First-principles data

ringwoodite (magnesium orthosilicate), Re_Mg, 1 in 8 / r²SCAN / cell parameter a 8.126 Å / average distance from the dopant site to its 6 nearest neighbors 2.142 Å / atomic volume change ΔΩ/Ω_0 2.364 %
Ca2Pt4ZnSn3 (P-4m2) / PBEsol / density of states N(E) averaged over approximately E_F ± 0.4 eV 0.512 states/eV per atom
ScIn2N3 (Immm, No. 71), Sc_In^{×}, 30-atom cell, from the pure elements / PBEsol / ΔE_f -4.44 eV
pyrochlore-type indium disilicate, Fe_In, 1 in 8 / BEEF-vdW (remark: doubtful: it includes the strain energy of another functional's geometry) / substitution energy E_sub 1.11 eV
ZnAl4As4Se (R3m, No. 160) / PBEsol / lowest Γ-point phonon frequency excluding acoustic modes (imaginary reported as negative) 44.86 1/cm
NiOsAl4B4 (P4/m, No. 83) / PBEsol+DMFT / largest local d moment surviving at long times in the paramagnet 0.036 μ_B / largest equal-time local magnetic moment of any d shell 1.012 μ_B / ratio of the quasiparticle effective mass to the band mass 1.038
Mg4Ag3In (P4/mmm), neutral Ag vacancy (site 2 of 3), 64-atom cell, from the pure elements / r2SCAN+SOC (remark: doubtful: it includes the strain energy of another functional's geometry) / ΔE_f 0.65 eV
A15 V3Au (Pm-3n), Mo substituting for Au, 1 in 8 / MS1 (remark: doubtful: it includes the strain energy of another functional's geometry) / substitution energy E_sub 0.15 eV
VMo2S4 (P-1, No. 2) / PBEsol+DMFT / largest local d moment surviving at long times in the paramagnet 2.061 μ_B / largest equal-time local magnetic moment of any d shell 2.525 μ_B
Y6As5Bi (C2/m), (010) surface, 12.4 Å film / optB88-vdW / E_vac − E_F 3.87 eV
Ba2N6BrCl (Pm) / HSE06+BSE / ground-state direct-exciton binding energy 2.476 eV / power reflection coefficient at 589 nm 10.38 % / n at 589 nm 1.950
beta′-Mg9Si5 / LAK (remark: doubtful: it includes the strain energy of another functional's geometry) / formation energy per atom -0.05 eV/atom